{"compound": "adsorbate-free buckled-dimer Si(100)-p(2×2) surface", "system": "one impact of a neutral 25 eV F atom, normal incidence, aimed 0.1 Å from the topmost Si atom, impact parameters 0.10 Å to top-layer Si and 1.82 Å to Si lying 1.4 Å below the top, slab temperature 0 K, at maximum force on the projectile", "method": "r2SCAN molecular dynamics", "remark": "the pseudopotentials make the closest collision's repulsion too low; the slab is thin for this impact; one trajectory, not a mean", "depth of the projectile (below the host's highest atom, negative above it) [Å]": -0.94}